Task: estimate the r2SCAN result for Sc2TiB4H2 (space group R-3m).
Answer: density 3.73 g/cm³, energy above competing phases 65 meV/atom, cohesive energy 5.54 eV/atom and states at Fermi level 0.34 per eV per atom

Task: estimate the r2SCAN result for Y3Si2C2 (space group Cmmm).
Answer: density 4.39 g/cm³, energy above competing phases 75 meV/atom, cohesive energy 5.89 eV/atom and states at Fermi level 0.50 per eV per atom

Task: estimate the r2SCAN result for Y₂AsTe (space group R3̄m, rhombohedral).
Answer: density 5.85 g/cm³, cohesive energy 5.10 eV/atom and states at Fermi level 0.385 per eV per atom

Q: What does r2SCAN+rVV10 give for HfTaTl5Te (space group P4/nmm)?
A: The density is 11.82 g/cm³, the energy above competing phases is 36 meV/atom, the cohesive energy is 3.83 eV/atom and the states at Fermi level is 0.54 per eV per atom.

Task: estimate the r2SCAN result for MnTi (space group Pm3̄m, cubic).
Answer: density 6.14 g/cm³, energy above competing phases -21 meV/atom, cohesive energy 4.08 eV/atom and states at Fermi level 0.87 per eV per atom

Q: What does r2SCAN give for Cd₂MgTeO₆ (space group R3, rhombohedral)?
A: The density is 6.74 g/cm³, the energy above competing phases is 14 meV/atom and the cohesive energy is 3.96 eV/atom.

Task: estimate the r2SCAN result for PdRhThH (space group P6̄m2, hexagonal).
Answer: density 11.32 g/cm³, cohesive energy 5.06 eV/atom and states at Fermi level 0.735 per eV per atom

Q: What does r2SCAN+rVV10 give for Ti₆C₃O₄ (space group C2/m, monoclinic)?
A: The density is 4.81 g/cm³, the energy above competing phases is 20 meV/atom, the cohesive energy is 7.12 eV/atom and the states at Fermi level is 0.34 per eV per atom.

Task: estimate the r2SCAN result for C49 hafnium disilicide.
Answer: density 8.02 g/cm³, energy above competing phases 10 meV/atom, cohesive energy 5.79 eV/atom and states at Fermi level 0.21 per eV per atom
Experimentally, HfSi2 (Cmcm) has a density of 8030 kg/m³, or 8.03 g/cm³ (C49).

Q: What does r2SCAN give for γ-CuTi-type AgTi?
A: The density is 7.55 g/cm³, the energy above competing phases is -11 meV/atom, the cohesive energy is 3.83 eV/atom and the states at Fermi level is 0.33 per eV per atom.

Task: estimate the r2SCAN+D4 result for Nb₂AgSe₄ (space group P3m1, trigonal).
Answer: density 6.74 g/cm³, energy above competing phases 37 meV/atom and states at Fermi level 0.50 per eV per atom

Q: What does r2SCAN+rVV10 give for CaAl₂O₇B₂ (space group R32, rhombohedral)?
A: The density is 2.42 g/cm³, the energy above competing phases is 59 meV/atom and the cohesive energy is 6.60 eV/atom.

Q: What does r2SCAN give for Li6PdSi2 (space group P3m1)?
A: The density is 2.72 g/cm³, the cohesive energy is 2.86 eV/atom and the states at Fermi level is 0.35 per eV per atom.

Q: What does r2SCAN give for silver cyanide (space group R3m, rhombohedral)?
A: The density is 4.07 g/cm³, the energy above competing phases is 475 meV/atom and the cohesive energy is 4.62 eV/atom.
As measured, it has a density of 3.94 g/cm³ (298 K).

Task: estimate the r2SCAN result for Ni₂RaGe (space group P6₃/mmc, hexagonal).
Answer: density 8.07 g/cm³, energy above competing phases 59 meV/atom, cohesive energy 3.94 eV/atom and states at Fermi level 0.79 per eV per atom

Q: What does PBEsol give for langasite-type BNGS?
A: The density is 5.09 g/cm³.